Computed values

| Compound | Case | Functional | Remark | Result |
|---|---|---|---|---|
| Co diffusion along the coincidence interface of Cu(001) with TiN(001) | 13:9 lattice match, 33.7° rotation, strains of 1.5% and 1.5% in TiN | r²SCAN | this method missed its lab check; an idealized interface | energy of the substitutional Co above the most stable state of Co there 0.00 eV; energy of the pair of substitutional Co and a vacancy on Cu sites above the most stable state of Co there 0.29 eV |
| Co diffusion along the coincidence interface between Rh (111) and the (0001) face of β-Si3N4 | 25:3 lattice match, 30° rotation, strains of 2% and 2% in Si3N4 | r²SCAN | this method missed its lab check; an idealized interface | energy of the substitutional Co above the most stable state of Co there 0.00 eV; energy of the pair of substitutional Co and a vacancy on Rh sites above the most stable state of Co there 0.78 eV; energy of the Co interstitial or interstitialcy above the most stable state of Co there 0.75 eV |